Computed values

Crystal	Case	Theory	Remark	Result
a-InZnO (In:Zn = 5:1)	O atom (bonded to 3 In; to 4 In without the defect; 2.59 Å from the defect) at an O vacancy (charge +2; the missing O was bonded to 2 In and 1 Zn; nearest metals Zn at 2.1 Å, In at 2.5 Å, In at 2.5 Å, Zn at 2.6 Å and In at 3.4 Å)	r2SCAN meta-GGA	not checked against measurements; a learned potential made the glass; without the cell's charged background, about 0.2 eV higher per unit of positive charge; with the core hole its sign may differ	initial-state O 1s core-level binding energy shift relative to the O average in the defect-free film -0.08 eV; initial-state ΔBE(O 1s) vs. the same atom without the defect -0.05 eV
amorphous Ga-Zn oxide (Ga:Zn = 2:1)	Zn atom (bonded to 4 O; to 5 O without the defect; 3.13 Å from the defect) at an O vacancy with one H 3.0 Å away (charge -1; as H on metal; the missing O was bonded to 2 Ga and 2 Zn; the metals nearest to the vacant site are Ga at 1.1 Å, Ga at 1.7 Å, Zn at 2.5 Å, Ga at 3.2 Å and Zn at 3.4 Å)	r2SCAN meta-GGA	not checked against measurements; a learned potential made the glass; metals trap two of the electrons; includes a lasting rearrangement of the glass; without the cell's charged background, about 0.2 eV higher per unit of positive charge; with the core hole its sign may differ	initial-state Zn 1s core-level binding energy shift relative to the Zn average in the defect-free film -0.49 eV; initial-state ΔBE(Zn 1s) vs. the same atom without the defect -0.07 eV